First-principles data

[Fe(NO3)2(H2O)3](aq), pentagonal bipyramidal, quintet, ligand bound by 4 O; ligand, in any protonation state: nitrate | ωB97M-V/SMD//B3LYP-D4 with no outer waters | lowest Fe–O_ligand Wiberg bond index 0.11 | greatest Fe–O bond order (Wiberg) to the ligand 0.15 | smallest Fe–O(water) Wiberg bond index (WBI) 0.16 | highest WBI among the Fe–H2O bonds 0.17